C–O bond scission in CO* to give C* + O* on the Ru(0001) surface precovered with 5.9 CO/nm², surface cell area 1.02 nm²; harmonic transition-state theory on optB88-vdW//rev-vdW-DF2 (remark: the same calculation in rev-vdW-DF2 missed its lab check on clean surfaces' barriers); log10(k$_{f}$/s⁻¹) at 200 °C: -10.0; log10(k$_{f}$/s⁻¹) at 300 °C: -6.1; log10(k$_{f}$/s⁻¹) at 400 °C: -3.4; log10 of the backward rate constant in site⁻¹ s⁻¹ at 300 °C and unit coverages: -4.8